[r2SCAN] Rb8Ba6Lu6PdTe7O42 [No. 148]: theoretical density = 7.11 g/cm^3, ΔE vs. competing phases = 31 meV per atom, cohesive energy = 4.90 eV atom⁻¹
[r2SCAN] HfSi6 [No. 63]: theoretical density = 4.30 g/cm^3, ΔE vs. competing phases = 40 meV per atom, cohesive energy = 5.11 eV atom⁻¹, electronic DOS g(EF) = 0.11 per eV per atom
[r2SCAN] AcFe2Ge2 [C2/m]: theoretical density = 8.15 g/cm^3, ΔE vs. competing phases = 170 meV per atom, cohesive energy = 4.39 eV atom⁻¹, electronic DOS g(EF) = 0.55 per eV per atom
[r2SCAN] La3Rh2Pt [No. 182]: theoretical density = 8.89 g/cm^3, ΔE vs. competing phases = 10 meV per atom, cohesive energy = 5.68 eV atom⁻¹, electronic DOS g(EF) = 0.64 per eV per atom
[r2SCAN+rVV10] Ta2O5 [P-3c1]: theoretical density = 8.29 g/cm^3, cohesive energy = 7.43 eV atom⁻¹ [experiment: Ta2O5 (phase not stated): density 7.93 g/cm³ (298 K), cohesive energy 7.16 eV per atom (atomization enthalpy at 298 K, from measured heats, thermochemical cycle)]
[r2SCAN] AlSi6 [No. 38]: theoretical density = 2.37 g/cm^3, ΔE vs. competing phases = 32 meV per atom, cohesive energy = 4.48 eV atom⁻¹, electronic DOS g(EF) = 0.07 per eV per atom
[r2SCAN] KNa2NiO2 [No. 139]: theoretical density = 3.01 g/cm^3, ΔE vs. competing phases = 18 meV per atom, cohesive energy = 3.44 eV atom⁻¹
[r2SCAN] Ba2Sc2Te5 [Pnma]: theoretical density = 5.34 g/cm^3, ΔE vs. competing phases = 51 meV per atom, cohesive energy = 4.32 eV atom⁻¹
[r2SCAN+U+rVV10] VSeF2 [I4/mmm]: theoretical density = 3.84 g/cm^3, ΔE vs. competing phases = 67 meV per atom
[r2SCAN] Mn6Cu3Ga [P4/nmm]: theoretical density = 7.27 g/cm^3, ΔE vs. competing phases = 19 meV per atom, cohesive energy = 3.52 eV atom⁻¹, electronic DOS g(EF) = 0.27 per eV per atom
[r2SCAN] SrCdHf2O6 [No. 31]: theoretical density = 8.30 g/cm^3, ΔE vs. competing phases = 29 meV per atom, cohesive energy = 6.45 eV atom⁻¹
[r2SCAN+rVV10] SbBSeS3 [P1]: theoretical density = 3.68 g/cm^3, ΔE vs. competing phases = 19 meV per atom, cohesive energy = 3.84 eV atom⁻¹